Computed values

Calculations on a Zn atom (with a share of the trapped electrons; neighbours O at 1.98, 2.00 and 2.00 Å; nearest metal Zn at 2.58 Å; 1.64 Å from the defect) at an O vacancy (charge 0; the missing O was bonded to 4 Zn; nearest metals Zn at 1.6 Å, Zn at 1.6 Å, Zn at 1.7 Å, Zn at 2.1 Å and Ga at 3.5 Å) in amorphous oxide with a metal composition of In:Ga:Zn = 5:1:6 with LAK ΔSCF on r²SCAN geometries (remark: not checked against measurements; a learned potential made the glass) yield an E_B(Zn 2p) − ⟨E_B(Zn 2p, defect-free film)⟩ of -0.04 eV. Calculations on a Zn atom (neighbours O at 1.83, 1.88 and 1.90 Å; nearest metal Zn at 2.90 Å; 2.32 Å from the defect) at an O vacancy (charge +2; the missing O was bonded to 4 Zn; nearest metals Zn at 1.9 Å, Zn at 2.0 Å, Zn at 2.3 Å, Zn at 2.4 Å and Ga at 2.9 Å) in non-crystalline Ga-Zn oxide of metal composition Ga:Zn = 1:5 with r²SCAN ΔSCF (remark: not checked against measurements; a learned potential made the glass; without the cell's charged background, about 0.2 eV higher per unit of positive charge) yield an E_B(Zn 2p) − ⟨E_B(Zn 2p, defect-free film)⟩ of 0.86 eV. Calculations on a Zn atom (with a share of the trapped electrons; neighbours O at 2.05, 2.08 and 2.34 Å; H at 2.16 Å; nearest metal Zn at 2.52 Å; 1.7 Å from the defect) at an O vacancy holding one H (charge -1; as H on metal; the missing O was bonded to 1 In and 3 Zn; nearest metals Zn at 1.7 Å, Zn at 1.9 Å, In at 2.1 Å, Zn at 2.6 Å and Zn at 2.9 Å) in non-crystalline In-Zn oxide of metal composition In:Zn = 1:5 with LAK ΔSCF on r²SCAN geometries (remark: not checked against measurements; a learned potential made the glass; it may ionize in a larger cell; metals trap two of the electrons, and in HSE06 such forms are almost never as stable as charge +1; without the cell's charged background, about 0.2 eV higher per unit of positive charge) yield an E_B(Zn 2p) − ⟨E_B(Zn 2p, defect-free film)⟩ of -0.25 eV. Calculations on Zn_Ga–C_O in monoclinic gallium(III) oxide (charge +3, on the O site with 3 Ga at 1.84 to 1.94 Å and the Ga site with 4 O at 1.84 to 1.87 Å, atom: Zn with 3 O at 1.89 to 2.33 Å and 2 Ga at 2.44 to 2.58 Å, part of the defect) with r²SCAN ΔSCF (remark: such values missed their lab check, which had only other elements) yield a Zn 2p core-level shift with respect to Zn_Ga in the -1 charge state of 2.68 eV, a Zn 2p BE shift due to initial-state effects, relative to the Zn-on-Ga defect at q = -1 of 3.66 eV and a final-state component of the Zn 2p CLS (vs. Zn_Ga with q = -1) of -0.98 eV. Calculations on a Zn atom (neighbours O at 1.86, 1.90, 2.02 and 2.13 Å; nearest metal Zn at 2.91 Å) in non-crystalline Ga-Zn oxide of metal composition Ga:Zn = 1:2 (non-defective cell, melt-quench realization 3) with LAK ΔSCF on r²SCAN geometries (remark: not checked against measurements; a learned potential made the glass) yield an E_B(Zn 2p) − ⟨E_B(Zn 2p, defect-free film)⟩ of -0.58 eV. With LAK ΔSCF on r²SCAN geometries, we obtain for a Zn atom (neighbours O at 1.93, 1.94 and 1.96 Å; H at 1.70 Å; nearest metal In at 2.96 Å; 1.7 Å from the defect) at interstitial H (charge -1; as H on metal; nearest metals Zn at 1.7 Å, In at 1.9 Å, Zn at 2.5 Å, Ga at 2.9 Å and In at 3.2 Å) in amorphous In-Ga-Zn oxide (In:Ga:Zn = 5:1:3) (remark: not checked against measurements; a learned potential made the glass; usually not the lowest form at this charge; without the cell's charged background, about 0.2 eV higher per unit of positive charge) an E_B(Zn 2p) − ⟨E_B(Zn 2p, defect-free film)⟩ of 0.13 eV. Calculations on a metal with a share of the trapped electrons at interstitial H (charge -1; with two electrons trapped on metals) in amorphous InGaZnO4 (a-InGaZnO4) with r²SCAN ΔSCF (remark: not checked against measurements; a learned potential made the glass; without the cell's charged background, about 0.2 eV higher per unit of positive charge; some sites may ionize in a larger cell; some sites aren't minima in HSE06; most sites include a lasting rearrangement of the glass; most sites are probably less stable than at charge +1) yield an avg. ΔBE(Zn 2p) (24 Zn sites, vs. mean Zn BE of the defect-free film) of -0.10 eV, a Zn 2p CLS (min. of 24 Zn sites, site BE minus average Zn BE in the defect-free film) of -0.87 eV, a ΔBE(Zn 2p) relative to the Zn mean in the defect-free film (max of 24 Zn sites) of 0.35 eV and a Zn 2p ⟨ΔE_b⟩ over the 20 sites with bonds to 3 O (zero at the mean Zn binding energy of the film without defects) of -0.14 eV. Calculations on H_i–V_Zn in sphalerite zinc(II) selenide (charge -1, atom: Zn with 4 Se at 2.40 to 2.49 Å, 3.9 Å from the defect) with PBEsol ΔSCF on r²SCAN geometries (remark: such values missed their lab check, which had only other elements) yield a Zn 2p core-level binding energy shift from the defect-free crystal of -0.48 eV. With LAK ΔSCF on r²SCAN geometries, we obtain for a Zn atom (neighbours O at 1.95, 1.96 and 2.10 Å; H at 1.64 Å; nearest metal Ga at 2.91 Å; 1.64 Å from the defect) at an O vacancy holding one H (charge +1; as H on metal; the missing O was bonded to 2 Ga and 1 Zn; nearest metals Ga at 1.6 Å, Zn at 1.9 Å, Ga at 2.1 Å, Zn at 3.4 Å and Zn at 3.7 Å) in non-crystalline Ga-Zn oxide of metal composition Ga:Zn = 2:1 (remark: not checked against measurements; a learned potential made the glass; without the cell's charged background, about 0.2 eV higher per unit of positive charge) an E_B(Zn 2p) − ⟨E_B(Zn 2p, defect-free film)⟩ of -0.01 eV. Calculations on a Zn atom (with a share of the trapped electrons; neighbours O at 2.00, 2.00 and 2.15 Å; nearest metal Zn at 2.35 Å; 3.92 Å from the defect) at interstitial H (charge -1; as a hydroxyl; nearest metals Zn at 2.2 Å, In at 2.5 Å, Zn at 2.5 Å, Zn at 2.6 Å and Zn at 2.7 Å) in non-crystalline In-Zn oxide of metal composition In:Zn = 1:2 with LAK ΔSCF on r²SCAN geometries (remark: not checked against measurements; a learned potential made the glass; it may ionize in a larger cell; metals trap two of the electrons, and in HSE06 such forms are almost never as stable as charge +1; includes a lasting rearrangement of the glass; without the cell's charged background, about 0.2 eV higher per unit of positive charge) yield an E_B(Zn 2p) − ⟨E_B(Zn 2p, defect-free film)⟩ of 0.10 eV. Calculations on a Zn atom (bonded to 1 H at 1.84 Å and 4 O at 2.01 to 2.18 Å; bonded to the added H; 0.2 Å into the amorphous InGaZn4O7 from the interface) at an O vacancy with added 2 H (charge +2; 1.4 Å into the amorphous InGaZn4O7 from the interface) in a stack of a-HfO2 on a-InGaZn4O7 with PBEsol ΔSCF on HSE06 geometries (remark: atoms' shifts narrowly missed their lab check; one small model of the interface; includes a wider rearrangement of the stack; atoms move off their sites) yield a Zn 2p BE shift vs. the same atom without the defect of 0.10 eV, a contribution of initial-state effects to the zinc 2p XPS shift compared with the same atom without the defect of 0.22 eV and a final-state contribution to the Zn 2p core-level shift relative to the same atom without the defect of -0.12 eV. With HSE06 ΔSCF on r²SCAN geometries, we obtain for a Zn atom (neighbours O at 1.89, 1.98, 1.99 and 1.99 Å; nearest metal In at 3.03 Å) in amorphous oxide with a metal composition of In:Ga:Zn = 10:1:1 (non-defective cell, melt-quench realization 7) (remark: not checked against measurements; a learned potential made the glass) an E_B(Zn 2p) − ⟨E_B(Zn 2p, defect-free film)⟩ of 0.34 eV. With LAK ΔSCF on r²SCAN geometries, we obtain for a Zn atom (with a share of the trapped electrons; neighbours O at 1.94 and 2.06 Å; nearest metal Zn at 2.50 Å; 1.07 Å from the defect) at an O vacancy with one H 2.9 Å away (charge -1; as H on metal; the missing O was bonded to 4 Zn; the metals nearest to the vacant site are Zn at 1.1 Å, Zn at 1.6 Å, Zn at 2.2 Å, Zn at 3.2 Å and Zn at 3.3 Å) in amorphous oxide with a metal composition of In:Ga:Zn = 1:1:4 (remark: not checked against measurements; a learned potential made the glass; metals trap two of the electrons, and in HSE06 such forms are almost never as stable as charge +1; includes a lasting rearrangement of the glass; without the cell's charged background, about 0.2 eV higher per unit of positive charge) an E_B(Zn 2p) − ⟨E_B(Zn 2p, defect-free film)⟩ of 0.37 eV. Calculations on a Zn atom (neighbours O at 1.98, 1.99, 1.99 and 2.03 Å; nearest metal Ga at 3.06 Å) in non-crystalline Ga-Zn oxide of metal composition Ga:Zn = 5:1 (non-defective cell, melt-quench realization 3) with LAK ΔSCF on r²SCAN geometries (remark: not checked against measurements; a learned potential made the glass) yield an E_B(Zn 2p) − ⟨E_B(Zn 2p, defect-free film)⟩ of -0.06 eV. With HSE06 ΔSCF, we obtain for a Zn atom (bonded to 3 O at 1.90 to 1.92 Å; 2.7 Å from the defect's centre; 1.7 Å into the amorphous InGaZnO4 from the interface) at an O vacancy with added S (charge +6; 2.3 Å into the amorphous InGaZnO4 from the interface) in a stack of amorphous Al2O3 on amorphous InGaZnO4 (remark: atoms' shifts narrowly missed their lab check; one small model of the interface; includes a wider rearrangement of the stack; an unsure alignment; atoms move off their sites; the passivant doesn't stay bonded at the defect) a Zn 2p BE shift vs. the same atom without the defect of 1.43 eV. With HSE06 ΔSCF on r²SCAN geometries, we obtain for a Zn atom (with a share of the trapped electrons; neighbours O at 1.97, 2.19 and 2.20 Å; nearest metal Zn at 2.45 Å; 2.84 Å from the defect) at interstitial H (charge -1; as a hydroxyl; nearest metals Zn at 2.5 Å, Zn at 2.6 Å, Zn at 2.7 Å, Zn at 2.7 Å and Zn at 2.8 Å) in non-crystalline In-Zn oxide of metal composition In:Zn = 1:3 (remark: not checked against measurements; a learned potential made the glass; it may ionize in a larger cell; metals trap two of the electrons, and in HSE06 such forms are almost never as stable as charge +1; includes a lasting rearrangement of the glass; without the cell's charged background, about 0.2 eV higher per unit of positive charge) an E_B(Zn 2p) − ⟨E_B(Zn 2p, defect-free film)⟩ of 0.37 eV. Calculations on a Zn atom (neighbours O at 1.95, 2.00 and 2.07 Å; H at 1.65 Å; nearest metal In at 3.10 Å; 1.65 Å from the defect) at an O vacancy holding two H (charge 0; as two H on metals; the missing O was bonded to 2 In and 1 Zn; nearest metals Zn at 2.0 Å, In at 2.2 Å, In at 2.5 Å, Zn at 2.7 Å and In at 3.5 Å) in amorphous In-Zn oxide (In:Zn = 5:1) with LAK ΔSCF on r²SCAN geometries (remark: not checked against measurements; a learned potential made the glass; includes a lasting rearrangement of the glass) yield an E_B(Zn 2p) − ⟨E_B(Zn 2p, defect-free film)⟩ of 0.25 eV. Calculations on a Zn atom (with a share of the trapped electrons; neighbours O at 1.96, 2.03 and 2.06 Å; nearest metal Zn at 2.50 Å; 1.63 Å from the defect) at an O vacancy (charge 0; the missing O was bonded to 1 In and 2 Zn; nearest metals Zn at 1.6 Å, Zn at 1.6 Å, In at 2.1 Å, Zn at 2.8 Å and In at 3.0 Å) in amorphous oxide with a metal composition of In:Ga:Zn = 1:1:2 with r²SCAN ΔSCF (remark: not checked against measurements; a learned potential made the glass) yield an E_B(Zn 2p) − ⟨E_B(Zn 2p, defect-free film)⟩ of -0.18 eV. With LAK ΔSCF on r²SCAN geometries, we obtain for a Zn atom (neighbours O at 1.90, 1.93, 1.98 and 2.43 Å; nearest metal Zn at 2.82 Å; 3.81 Å from the defect) at an O vacancy (charge +2; the missing O was bonded to 2 Ga and 1 Zn; nearest metals Ga at 1.4 Å, Zn at 2.2 Å, Ga at 2.5 Å, Zn at 2.7 Å and Zn at 2.8 Å) in amorphous oxide with a metal composition of In:Ga:Zn = 2:1:3 (remark: not checked against measurements; a learned potential made the glass; includes a lasting rearrangement of the glass; without the cell's charged background, about 0.2 eV higher per unit of positive charge) an E_B(Zn 2p) − ⟨E_B(Zn 2p, defect-free film)⟩ of 0.52 eV. Calculations on a Zn atom (bonded to 3 O at 1.90 to 2.04 Å and 1 N at 2.01 Å; bonded to the added N; 1.3 Å into the amorphous In3GaZn2O8 from the interface) at an O vacancy with added NH (charge +2; 0.4 Å into the amorphous In3GaZn2O8 from the interface) in a stack of a-HfO2 on a-In3GaZn2O8 with r²SCAN ΔSCF on HSE06 geometries (remark: atoms' shifts narrowly missed their lab check; one small model of the interface; includes a wider rearrangement of the stack; the passivant doesn't stay bonded at the defect; a lower structure may be missing) yield a Zn 2p BE shift vs. the same atom without the defect of 0.25 eV. With r²SCAN ΔSCF, we obtain for a Zn atom (neighbours O at 2.02, 2.06, 2.08 and 2.18 Å; H at 1.69 Å; nearest metal In at 3.21 Å; 1.69 Å from the defect) at an O vacancy holding one H (charge -1; as H on metal; the missing O was bonded to 1 In, 1 Ga and 1 Zn; nearest metals In at 1.8 Å, Zn at 2.1 Å, Ga at 2.3 Å, In at 3.2 Å and In at 3.3 Å) in amorphous In-Ga-Zn oxide (In:Ga:Zn = 2:3:1) (remark: not checked against measurements; a learned potential made the glass; it may ionize in a larger cell; metals trap two of the electrons, and in HSE06 such forms are almost never as stable as charge +1; includes a lasting rearrangement of the glass; without the cell's charged background, about 0.2 eV higher per unit of positive charge) an E_B(Zn 2p) − ⟨E_B(Zn 2p, defect-free film)⟩ of -0.47 eV. With LAK ΔSCF on r²SCAN geometries, we obtain for a Zn atom (neighbours O at 1.92, 1.96, 2.05 and 2.13 Å; nearest metal Zn at 2.59 Å; 3.98 Å from the defect) at interstitial H (charge +1; as a hydroxyl; nearest metals Zn at 2.3 Å, Zn at 2.4 Å, Ga at 2.5 Å, Zn at 2.6 Å and Ga at 2.7 Å) in amorphous oxide with a metal composition of In:Ga:Zn = 1:3:6 (remark: not checked against measurements; a learned potential made the glass; without the cell's charged background, about 0.2 eV higher per unit of positive charge) an E_B(Zn 2p) − ⟨E_B(Zn 2p, defect-free film)⟩ of 0.42 eV. With LAK ΔSCF on r²SCAN geometries, we obtain for a Zn atom (neighbours O at 1.94, 1.98, 2.01 and 2.10 Å; nearest metal Ga at 2.90 Å; 2.41 Å from the defect) at interstitial H (charge +1; as a hydroxyl; nearest metals Zn at 2.4 Å, In at 2.7 Å, In at 2.8 Å, Zn at 2.9 Å and Ga at 3.2 Å) in amorphous In-Ga-Zn oxide (In:Ga:Zn = 1:4:1) (remark: not checked against measurements; a learned potential made the glass; without the cell's charged background, about 0.2 eV higher per unit of positive charge) an E_B(Zn 2p) − ⟨E_B(Zn 2p, defect-free film)⟩ of 0.61 eV. Calculations on a Zn atom (bonded to 4 O at 1.89 to 2.02 Å; 2.6 Å from the defect's centre; 5.6 Å into the amorphous InGa3Zn2O8 from the interface) at an O vacancy (charge +2; 6.5 Å into the amorphous InGa3Zn2O8 from the interface) in a stack of a-Al2O3 on a-InGa3Zn2O8 with PBEsol ΔSCF on HSE06 geometries (remark: atoms' shifts narrowly missed their lab check; one small model of the interface; includes a wider rearrangement of the stack; atoms move off their sites) yield a ΔE_B(Zn 2p) referenced to the average line position inside the a-InGa3Zn2O8 layer without the defect of 1.01 eV, an initial-state part of ΔE_B(Zn 2p) w.r.t. the mean E_B of interior sites in amorphous InGa3Zn2O8 with the defect absent of 1.08 eV and a final-state contribution to the Zn 2p core-level shift relative to the mean line inside defect-free amorphous InGa3Zn2O8 of -0.07 eV. Calculations on a Zn atom (bonded to 2 O at 1.96 to 2.09 Å and 1 Ga at 2.38 Å; 1.7 Å from the defect's centre; 0.1 Å into the amorphous Al2O3 from the interface) at an O vacancy (charge 0; 1.0 Å into the amorphous InGaZn4O7 from the interface) in a stack of a-Al2O3 on a-InGaZn4O7 with HSE06 ΔSCF (remark: atoms' shifts narrowly missed their lab check; one small model of the interface; includes a wider rearrangement of the stack; atoms move off their sites) yield a Zn 2p BE shift vs. the same atom without the defect of 0.21 eV. Calculations on a Zn atom (neighbours O at 1.87, 1.98, 2.08 and 2.11 Å; nearest metal Zn at 2.71 Å) in non-crystalline In-Zn oxide of metal composition In:Zn = 2:1 (non-defective cell, melt-quench realization 6) with HSE06 ΔSCF on r²SCAN geometries (remark: not checked against measurements; a learned potential made the glass) yield an E_B(Zn 2p) − ⟨E_B(Zn 2p, defect-free film)⟩ of 0.23 eV. With HSE06 ΔSCF on r²SCAN geometries, we obtain for a Zn atom (neighbours O at 1.97, 2.04 and 2.04 Å; H at 1.58 Å; nearest metal Zn at 2.76 Å; 1.58 Å from the defect) at an O vacancy holding one H (charge -1; as H on metal; the missing O was bonded to 1 In and 2 Zn; nearest metals Zn at 1.8 Å, In at 2.4 Å, Zn at 2.4 Å, In at 3.4 Å and Zn at 3.7 Å) in non-crystalline In-Zn oxide of metal composition In:Zn = 1:1 (remark: not checked against measurements; a learned potential made the glass; it may ionize in a larger cell; metals trap two of the electrons, and in HSE06 such forms are almost never as stable as charge +1; without the cell's charged background, about 0.2 eV higher per unit of positive charge) an E_B(Zn 2p) − ⟨E_B(Zn 2p, defect-free film)⟩ of 0.16 eV. Calculations on a Zn atom (neighbours O at 2.03, 2.06, 2.19 and 2.50 Å; H at 1.57 Å; nearest metal Zn at 2.72 Å; 1.57 Å from the defect) at interstitial H (charge -1; as H on metal; nearest metals Zn at 1.6 Å, Ga at 2.9 Å, In at 3.0 Å, Zn at 3.0 Å and In at 3.5 Å) in amorphous In-Ga-Zn oxide (In:Ga:Zn = 2:1:2) with LAK ΔSCF on r²SCAN geometries (remark: not checked against measurements; a learned potential made the glass; usually not the lowest form at this charge; without the cell's charged background, about 0.2 eV higher per unit of positive charge) yield an E_B(Zn 2p) − ⟨E_B(Zn 2p, defect-free film)⟩ of 0.17 eV. Calculations on F on O's site next to Zn on Al's site in alpha-Al2O3 in R-3c (charge -2, atom: Zn with 3 O at 1.98 to 2.53 Å and 1 F at 2.17 Å, part of the defect) with HSE06 ΔSCF on r²SCAN geometries (remark: such values missed their lab check, which had only other elements) yield a Zn 2p core-level shift with respect to Zn_Al in the -1 charge state of -0.50 eV. With LAK ΔSCF on r²SCAN geometries, we obtain for a Zn atom (with a share of the trapped electrons; neighbours O at 1.97, 2.03 and 2.28 Å; nearest metal Ga at 2.36 Å; 2.78 Å from the defect) at interstitial H (charge -1; as a hydroxyl; nearest metals Zn at 2.2 Å, Ga at 2.2 Å, In at 2.7 Å, Zn at 2.8 Å and Ga at 3.1 Å) in amorphous oxide with a metal composition of In:Ga:Zn = 1:2:1 (remark: not checked against measurements; a learned potential made the glass; metals trap two of the electrons, and in HSE06 such forms are almost never as stable as charge +1; without the cell's charged background, about 0.2 eV higher per unit of positive charge) an E_B(Zn 2p) − ⟨E_B(Zn 2p, defect-free film)⟩ of -0.06 eV. Calculations on a Zn atom (neighbours O at 1.96, 2.00 and 2.02 Å; H at 1.65 Å; nearest metal Zn at 2.93 Å; 1.65 Å from the defect) at interstitial H (charge -1; as H on metal; nearest metals Zn at 1.7 Å, Zn at 1.7 Å, Zn at 3.2 Å, Ga at 3.3 Å and Ga at 3.3 Å) in non-crystalline Ga-Zn oxide of metal composition Ga:Zn = 1:1 with HSE06 ΔSCF on r²SCAN geometries (remark: not checked against measurements; a learned potential made the glass; usually not the lowest form at this charge; without the cell's charged background, about 0.2 eV higher per unit of positive charge) yield an E_B(Zn 2p) − ⟨E_B(Zn 2p, defect-free film)⟩ of 0.08 eV. Calculations on a Zn atom (bonded to 4 O at 1.92 to 2.07 Å; 3.6 Å from the defect's centre; 1.2 Å into the amorphous HfO2 from the interface) at an O vacancy (charge +2; 2.4 Å into the amorphous InGaZnO4 from the interface) in a stack of amorphous HfO2 on amorphous InGaZnO4 with r²SCAN ΔSCF on HSE06 geometries (remark: atoms' shifts narrowly missed their lab check; one small model of the interface; includes a wider rearrangement of the stack; atoms move off their sites; the band offset between the layers probably has the wrong sign) yield a ΔE_B(Zn 2p) referenced to the average line position inside the a-InGaZnO4 layer without the defect of -0.01 eV.